C2H2 adsorbate on the clean (110) surface of molybdenum, coverage 0.89 per nm², intact / r²SCAN+rVV10 / d_min(C_ads-Mo_surf) 2.15 Å / maximum adsorption-induced C–C bond length change 0.225 Å / largest change in d(C–H) from the free to the adsorbed molecule 0.034 Å